| compound | case | theory | remark | result |
|---|---|---|---|---|
| non-crystalline In-Ga oxide of metal composition In:Ga = 1:1 | O atom (bonded to 1 In and 2 Ga; 4.00 Å from the defect) at interstitial H (charge +1; as a hydroxyl; nearest metals Ga at 2.5 Å, In at 2.6 Å, Ga at 2.6 Å, Ga at 2.7 Å and In at 2.8 Å) | LAK on r2SCAN geometries | such values missed their lab check; a learned potential made the glass; includes a lasting rearrangement of the glass | ¹⁷O NMR quadrupolar coupling parameter C_Q 4.95 MHz |
| non-crystalline Ga-Zn oxide of metal composition Ga:Zn = 1:1 | O atom (bonded to 3 Ga and 1 Zn; to 2 Ga and 1 Zn without the defect; 2.92 Å from the defect) at an O vacancy (charge +2; the missing O was bonded to 2 Ga and 1 Zn; nearest metals Zn at 2.0 Å, Ga at 2.2 Å, Ga at 2.9 Å, Zn at 3.3 Å and Ga at 3.5 Å) | DFT-r2SCAN | such values missed their lab check; a learned potential made the glass | ¹⁷O NMR quadrupolar coupling parameter C_Q 2.48 MHz; ηQ 0.88 |
| amorphous In-Ga oxide (In:Ga = 1:2) | O atom (bonded to 1 In and 2 Ga; 3.78 Å from the defect) at interstitial H (charge +1; as a hydroxyl; nearest metals Ga at 2.4 Å, Ga at 2.4 Å, Ga at 3.0 Å, Ga at 3.1 Å and In at 3.4 Å) | LAK on r2SCAN geometries | such values missed their lab check; a learned potential made the glass | ¹⁷O NMR quadrupolar coupling parameter C_Q 5.73 MHz |
| amorphous Ga2O3 (a-Ga2O3) | O atom (bonded to 3 Ga; to 4 Ga without the defect; 3.62 Å from the defect) at an O vacancy (charge +2; the missing O was bonded to 2 Ga; nearest metals Ga at 2.5 Å, Ga at 2.9 Å, Ga at 3.2 Å, Ga at 3.4 Å and Ga at 3.6 Å) | LAK on r2SCAN geometries | such values missed their lab check; a learned potential made the glass; includes a lasting rearrangement of the glass | ¹⁷O NMR quadrupolar coupling parameter C_Q 6.15 MHz |
| amorphous In-Ga oxide (In:Ga = 1:5) | O atom (bonded to 1 In and 2 Ga; to 2 In and 2 Ga without the defect; 3.22 Å from the defect) at an O vacancy (charge +2; the missing O was bonded to 3 Ga; nearest metals Ga at 2.1 Å, Ga at 2.5 Å, Ga at 2.8 Å, Ga at 3.1 Å and Ga at 3.2 Å) | LAK on r2SCAN geometries | such values missed their lab check; a learned potential made the glass | ¹⁷O NMR quadrupolar coupling parameter C_Q 4.29 MHz |
| non-crystalline In-Zn oxide of metal composition In:Zn = 5:1 | O atom (bonded to 3 In and 1 Zn; 2.78 Å from the defect) (the higher in coupling of 2 such) at an O vacancy (charge 0; the missing O was bonded to 3 In; nearest metals In at 1.5 Å, In at 1.9 Å, In at 2.7 Å, In at 2.8 Å and Zn at 2.9 Å) | LAK on r2SCAN geometries | such values missed their lab check; a learned potential made the glass | ¹⁷O NMR quadrupolar coupling parameter C_Q 2.74 MHz |
| non-crystalline In-Zn oxide of metal composition In:Zn = 2:1 | O atom (of a hydroxyl; neighbours In at 2.17 Å (which has 6 O), In at 2.23 Å (6 O); H at 0.986 Å; 0.99 Å from the defect) at interstitial H (charge -1; as a hydroxyl; nearest metals Zn at 2.5 Å, In at 2.6 Å, In at 2.6 Å, Zn at 2.7 Å and In at 2.9 Å) | DFT-r2SCAN | such values missed their lab check; a learned potential made the glass; it may ionize in a larger cell; metals trap two of the electrons, and in HSE06 such forms are almost never as stable as charge +1; includes a lasting rearrangement of the glass | ¹⁷O NMR quadrupolar coupling parameter C_Q -5.02 MHz; ηQ 0.67 |
| non-crystalline Ga-Zn oxide of metal composition Ga:Zn = 5:1 | O atom (bonded to 3 Ga; 2.50 Å from the defect) at an O vacancy (charge +2; the missing O was bonded to 3 Ga; nearest metals Ga at 1.8 Å, Ga at 2.0 Å, Ga at 2.4 Å, Ga at 3.2 Å and Ga at 3.2 Å) | LAK on r2SCAN geometries | such values missed their lab check; a learned potential made the glass | ¹⁷O NMR quadrupolar coupling parameter C_Q 6.24 MHz |
| a-In–Ga–Zn–O with cation ratio In:Ga:Zn = 3:2:1 | O atom (bonded to 3 In and 1 Ga; 3.89 Å from the defect) at an O vacancy holding one H (charge -1; as H on metal; the missing O was bonded to 1 In, 1 Ga and 1 Zn; nearest metals In at 1.9 Å, Ga at 2.0 Å, Zn at 2.4 Å, In at 2.5 Å and Ga at 3.0 Å) | LAK on r2SCAN geometries | such values missed their lab check; a learned potential made the glass; it may ionize in a larger cell; metals trap two of the electrons, and in HSE06 such forms are almost never as stable as charge +1; includes a lasting rearrangement of the glass | ¹⁷O NMR quadrupolar coupling parameter C_Q -1.94 MHz |
| non-crystalline In-Ga oxide of metal composition In:Ga = 2:1 | O atom (bonded to 3 In and 1 Ga at 1.86 to 2.32 Å), pristine structure from quench run 8 | HSE06 on r2SCAN geometries | such values missed their lab check; a learned potential made the glass | ¹⁷O NMR quadrupolar coupling parameter C_Q -3.55 MHz |
| non-crystalline Ga-Zn oxide of metal composition Ga:Zn = 1:5 | O atom (bonded to 3 Zn at 1.84 to 1.92 Å), pristine structure from quench run 4 | DFT-r2SCAN | such values missed their lab check; a learned potential made the glass | ¹⁷O NMR quadrupolar coupling parameter C_Q 3.21 MHz; ηQ 0.19 |
| a-In–Ga–Zn–O with cation ratio In:Ga:Zn = 1:2:1 | O atom (of a hydroxyl; neighbours Ga at 1.95 Å (which has 5 O), Zn at 1.97 Å (4 O); H at 0.990 Å; 0.99 Å from the defect) at interstitial H (charge +1; as a hydroxyl; nearest metals Zn at 2.2 Å, Zn at 2.6 Å, Ga at 2.7 Å, Ga at 2.8 Å and In at 2.9 Å) | LAK on r2SCAN geometries | such values missed their lab check; a learned potential made the glass | ¹⁷O NMR quadrupolar coupling parameter C_Q -6.17 MHz; ηQ 0.59 |
| a-In–Ga–Zn–O with cation ratio In:Ga:Zn = 2:3:1 | O atom (neighbours Ga at 1.84 Å (which has 4 O), Ga at 1.86 Å (4 O), In at 2.14 Å (5 O); 2.4 Å from the defect) at interstitial H (charge -1; as H on metal; nearest metals Ga at 1.9 Å, In at 1.9 Å, Ga at 3.0 Å, Ga at 3.2 Å and Ga at 3.3 Å) | HSE06 on r2SCAN geometries | such values missed their lab check; a learned potential made the glass; usually not the lowest form at this charge | ¹⁷O NMR quadrupolar coupling parameter C_Q 5.66 MHz; ηQ 0.39 |
| non-crystalline Ga-Zn oxide of metal composition Ga:Zn = 2:1 | O atom (bonded to 3 Ga; 3.48 Å from the defect) at an O vacancy holding two H (charge +2; as one H on metal and a hydroxyl; the missing O was bonded to 2 Ga and 1 Zn; nearest metals Zn at 1.7 Å, Ga at 1.8 Å, Ga at 3.1 Å, Ga at 3.3 Å and Ga at 3.3 Å) | LAK on r2SCAN geometries | such values missed their lab check; a learned potential made the glass; includes a lasting rearrangement of the glass | ¹⁷O NMR quadrupolar coupling parameter C_Q 6.03 MHz |
| non-crystalline In-Zn oxide of metal composition In:Zn = 1:3 | O atom (of a hydroxyl; neighbours Zn at 2.03 Å (which has 4 O), Zn at 2.11 Å (3 O), Zn at 2.16 Å (4 O); H at 0.969 Å; 0.97 Å from the defect) at interstitial H (charge -1; as a hydroxyl; nearest metals Zn at 2.4 Å, Zn at 2.4 Å, Zn at 2.7 Å, Zn at 2.8 Å and Zn at 2.9 Å) | LAK on r2SCAN geometries | such values missed their lab check; a learned potential made the glass; it may ionize in a larger cell; metals trap two of the electrons, and in HSE06 such forms are almost never as stable as charge +1; includes a lasting rearrangement of the glass | ¹⁷O NMR quadrupolar coupling parameter C_Q -7.30 MHz; ηQ 0.48 |
| a-In–Ga–Zn–O with cation ratio In:Ga:Zn = 1:4:1 | O atom (neighbours Ga at 1.83 Å (which has 4 O), Ga at 1.90 Å (4 O), Zn at 2.00 Å (4 O); 2.4 Å from the defect) at an O vacancy (charge +2; the missing O was bonded to 2 Ga and 1 Zn; nearest metals Ga at 2.3 Å, Zn at 2.4 Å, Ga at 2.6 Å, Ga at 3.5 Å and Ga at 3.6 Å) | HSE06 on r2SCAN geometries | such values missed their lab check; a learned potential made the glass | ¹⁷O NMR quadrupolar coupling parameter C_Q 5.22 MHz; ηQ 0.75 |
| non-crystalline Ga-Zn oxide of metal composition Ga:Zn = 1:2 | O atom (bonded to 4 Zn; 3.53 Å from the defect) at an O vacancy (charge 0; the missing O was bonded to 1 Ga and 2 Zn; nearest metals Zn at 1.3 Å, Ga at 1.6 Å, Zn at 2.2 Å, Zn at 3.4 Å and Ga at 3.4 Å) | HSE06 on r2SCAN geometries | such values missed their lab check; a learned potential made the glass | ¹⁷O NMR quadrupolar coupling parameter C_Q 1.29 MHz |